DFT results

bare (1̄11) surface of monoclinic ZrO₂, surface O atom (bonded to 3 Zr; 2.5 Å below the surface's top heavy atom; one of 3 alike); r2SCAN+rVV10; smallest bond length d(O–Zr) 2.00 Å; largest bond length d(O–Zr) 2.21 Å